First-principles data

With BLYP, we obtain for Pd5PtB4 (C2) a density of states within about 0.4 eV of the Fermi level of 0.164 states/eV per atom.

With MS-PBEl, we obtain for a neutral Pt vacancy (11-fold site) in Pt5NiGeSi2 (Cm) (27-atom cell) a density of states within about 0.4 eV of the Fermi level of 0.261 states/eV per atom.

Calculations on Ca2IrNiO6 (C2/m) with PBEsol yield a density of states within about 0.4 eV of the Fermi level of 0.597 states/eV per atom, a spin polarisation near the Fermi level of -24.14 % and a largest spin moment on one atom of 0.621 μB.

Calculations on V_{La} (q = 0) (5-fold site) in rhombohedral La8As3P3N (R-3m) (30-atom cell) with PBEsol yield a density of states within about 0.4 eV of the Fermi level of 0.441 states/eV per atom.

With PBEsol, we obtain for Co_{Rh} in trigonal Ba3CaRh2O9 (P-3m1) (1 in 4) (remark: doubtful) a density of states within about 0.4 eV of the Fermi level of 0.494 states/eV per atom, a net spin moment of the cell of 7.879 μB and a largest spin moment on one atom of 1.050 μB.

With rev-vdW-DF2, we obtain for P_{As} (4-fold site) in tetragonal Ca2MgRh4As3 (P-4m2) (1 in 12) a density of states within about 0.4 eV of the Fermi level of 0.441 states/eV per atom.

Calculations on Al_{Zr} in tetragonal Zr2Si (I4/mcm) (1 in 16) with PBEsol yield a density of states within about 0.4 eV of the Fermi level of 0.627 states/eV per atom.

Calculations on trigonal HfZr2B6 (P-31m) with r²SCAN yield a density of states within about 0.4 eV of the Fermi level of 0.094 states/eV per atom.

With BEEF-vdW, we obtain for Bi_{Sb} in hexagonal Hf5CuSb3 (P63/mcm) (1 in 12) a density of states within about 0.4 eV of the Fermi level of 0.572 states/eV per atom.

Calculations on Ir substituting for Rh in RhInBi (F-43m) (1 in 8) with r²SCAN yield a density of states within about 0.4 eV of the Fermi level of 0.423 states/eV per atom.

Calculations on a neutral Se vacancy (site 5 of 5) in TaSn4Se10 (P-3m1) (45-atom cell) with HSE06+D3(BJ) (remark: doubtful: the cells may differ in a second way, such as a distortion that only some of them made, so their differences needn't come from the stated change) yield a density of states within about 0.4 eV of the Fermi level of 0.086 states/eV per atom.

With HSE06, we obtain for Pt_{Ge} in cubic Mn3Ge (Pm-3m) (1 in 8) a density of states within about 0.4 eV of the Fermi level of 0.406 states/eV per atom, a spin polarisation near the Fermi level of -40.18 %, a net spin moment of the cell of 79.25 μB and a largest spin moment on one atom of 3.502 μB.